First-principles data

| Compound | Space group | System | Theory | Remark | Result |
|---|---|---|---|---|---|
| BiGaTeO<sub>6</sub> | P312, No. 149 | - | r²SCAN | - | harmonic mean of the directional hole effective masses 0.616 m_0; G<sub>VRH</sub> 68.52 GPa; E<sub>VRH</sub> 178.7 GPa; elastic tensor component C<sub>11</sub> 280.4 GPa; elastic tensor component C<sub>12</sub> 131.7 GPa |
| LiCu2InTiSe4 | P-42m | - | DSH | - | theoretical E<sub>gap</sub> 2.44 eV |
| MgIn<sub>2</sub>Se<sub>2</sub>S<sub>2</sub> | C2, No. 5 | - | PBEsol | - | formation enthalpy -0.75 eV per atom |
| MgGeIn<sub>2</sub>Ga<sub>2</sub>O<sub>8</sub> | Cm, No. 8 | - | SevenNet-0 (machine-learned potential) | doubtful: it relaxed to a cell whose proportions differ from the given one's by over 8% | bulk modulus 116 GPa |
| BiTiF<sub>6</sub> | R-3, No. 148 | +0.75% uniaxial strain along [0001] | PBEsol+DMFT | - | largest long-lived d-shell local moment in the paramagnetic state 0.976 μB; largest equal-time local magnetic moment of any d shell 1.203 μB |
| Al<sub>2</sub>TaC<sub>2</sub> | C2/m, No. 12 | C2/m order | r²SCAN | - | formation enthalpy -0.03 eV per atom |
| Pd<sub>8</sub>Sn<sub>2</sub>Bi | C2/m, No. 12 | -1.6% uniaxial strain along [100] | HSE06 | - | D(E) averaged from about 0.4 eV below to about 0.4 eV above E<sub>F</sub> 0.337 states/eV per atom; E<sub>strained</sub> − E<sub>unstrained</sub> 0.937 meV atom⁻¹; uniaxial stress σ (positive in tension) -0.978 GPa |
| Hg<sub>2</sub>Be<sub>3</sub>S<sub>4</sub>Se | I-4m2, No. 119 | - | PET-MAD-S 1.6 (machine-learned potential) | - | formation enthalpy -0.72 eV per atom |
| Sc<sub>3</sub>Se<sub>2</sub>S<sub>2</sub> | C2/m, No. 12 | +2% uniaxial strain along [010] | N12 | - | D(E) averaged from about 0.2 eV below to about 0.2 eV above E<sub>F</sub> 0.470 states/eV per atom |
| 211 MAX phase Ti<sub>2</sub>AlC | - | -2% uniaxial strain along [1-100] | LDA | - | D(E) averaged from about 0.2 eV below to about 0.2 eV above E<sub>F</sub> 0.340 states/eV per atom; E<sub>strained</sub> − E<sub>unstrained</sub> 5.357 meV atom⁻¹; uniaxial stress σ (positive in tension) -6.427 GPa |
| Ti<sub>2</sub>HfMoC<sub>4</sub> | C2/m, No. 12 | +1.5% biaxial strain in the (001) plane | HSE06 | - | cell volume per atom 10.8 Å³/atom |
| Cs2NaZnF6 | Fm-3m | +1% biaxial strain in the (111) plane, other dimensions held | r²SCAN+SOC | doubtful: the average over energy may be far from the value at the Fermi level itself, and can even change the other way | D(E) averaged from about 0.2 eV below to about 0.2 eV above E<sub>F</sub> 0.924 states/eV per atom |
| IrSeSO8 | Cm | - | HLE16 | - | largest local spin magnetic moment μ<sub>spin</sub> 0.603 μB |
| CuBSSe | Cc, No. 9 | -0.8% biaxial strain in the (100) plane | PBEsol | - | theoretical direct gap E<sub>g</sub>,dir 1.296 eV |
| Rb2NaNF6 | Fm-3m | - | PBEsol | - | formation enthalpy -1.61 eV per atom |
| W<sub>4</sub>NbMo<sub>5</sub> | P4/mmm, No. 123 | - | PBEsol | - | cell volume per atom 15.6 Å³/atom |
| Ba<sub>2</sub>SH<sub>2</sub> | I4/mmm, No. 139 | - | TASK | - | median optical transition energy 7.907 eV |
| CeRh<sub>3</sub>B | Pm-3m, No. 221 | - | PBEsol | - | longitudinal sound velocity v<sub>l</sub> (polycrystalline) 5.263 km s⁻¹; polycrystalline shear wave velocity 2.440 km s⁻¹; Debye temperature Θ<sub>D</sub> from the average sound velocity 334.9 K |
| AgCO3 | R-3c | - | r²SCAN | - | a 4.964 Å; unit-cell edge length c 16.03 Å; calculated density 4.891 g/cc; ⟨d<sub>NN</sub>⟩ 1.489 Å |
| BaCuTe2 | P4/nmm | - | PET-MAD-S 1.6 (machine-learned potential) | - | formation enthalpy -1.10 eV per atom |
| C<sub>3</sub>H<sub>2</sub>F<sub>6</sub>O<sub>4</sub>S<sub>2</sub> | P2<sub>1</sub>, No. 4 | at 4 GPa | HSE06+D3 | doubtful | harmonic mean of the directional hole effective masses 6.707 m_0 |
| C<sub>18</sub>H<sub>12</sub>F<sub>4</sub> | P-1, No. 2 | +2% uniaxial strain along [010], other dimensions held | r²SCAN+D3(BJ) | doubtful | harmonic mean of the directional hole effective masses 0.607 m_0 |
| Y<sub>3</sub>Co<sub>7</sub>Au<sub>2</sub> | R-3m, No. 166 | - | r²SCAN | - | formation enthalpy -0.20 eV per atom |
| Ag2Rh5 | I4/mmm | - | r²SCAN | - | D(E) averaged from about 0.2 eV below to about 0.2 eV above E<sub>F</sub> 1.117 states/eV per atom |
| MgCd<sub>3</sub>ZnS<sub>3</sub>Se<sub>2</sub> | P1, No. 1 | P1 order with 45% unlike pairs | HSE06 | - | formation enthalpy -0.94 eV per atom |
| Sc6FeZn5 | Immm | - | PBEsol | - | D(E) averaged from about 0.4 eV below to about 0.4 eV above E<sub>F</sub> 0.704 states/eV per atom |
| TiSn<sub>4</sub>C<sub>5</sub> | P3m1, No. 156 | - | PET-OMat-S (machine-learned potential) | - | formation enthalpy 0.59 eV per atom |
| Cs4Ag2AsBi | Amm2 | - | HSE06 | - | calculated density 5.141 g/cc; ⟨d<sub>NN</sub>⟩ 3.203 Å; a 6.862 Å; lattice parameter b 11.55 Å; unit-cell edge length c 8.402 Å; average Bi-site bond length (2 nearest neighbors) 2.794 Å |
| SbGa<sub>3</sub>N<sub>2</sub>P<sub>2</sub> | P3m1, No. 156 | on the lattice of SbAl3N2P2 | WC | - | theoretical E<sub>gap</sub> 0.00 eV |
| vanadium dioxide(R) | - | - | BEEF-vdW | - | magnetic moment 0.33 μB per atom |
| NbMo<sub>7</sub> | P4/mmm, No. 123 | at 10 GPa | r²SCAN | - | ΔV/V<sub>0</sub> -3.502 % |
| Rb<sub>2</sub>CuCrCl<sub>6</sub> | P-3m1, No. 164 | spins parallel | LDA | - | cell volume per atom 22.2 Å³/atom |